Simulation summary

At the DFT (PBE) level, Ti2NbTa2C5 (R3m, #160) ((10-10) in-plane biaxial strain of +0.5%) shows a N(E) within ~0.2 eV of E_F of 0.312 states/eV per atom, an energy relative to the unstrained structure of 0.989 meV per atom and an average of the two in-plane principal stresses (tension taken as positive) of 3.037 GPa. According to revTPSS, Fe2AuGa (Fm-3m) has a N(E) within ~0.2 eV of E_F of 0.827 states/eV per atom, a mean magnitude of the group velocity on the Fermi surface of 3.531 10⁵ m/s, a spin polarization ratio near the Fermi energy of -57.97 % and a maximum spin magnetic moment on a single atom of 2.477 μB. At the PBEsol+SOC level, Ca2LaCP (P4mm, #99) (pressurized to 6 GPa) shows a N(E) within ~0.2 eV of E_F of 0.314 states/eV per atom. At the DFT-LDA level, PtAg3 (Cmmm, #65) shows a N(E) within ~0.2 eV of E_F of 0.316 states/eV per atom and a mean magnitude of the group velocity on the Fermi surface of 8.059 10⁵ m/s.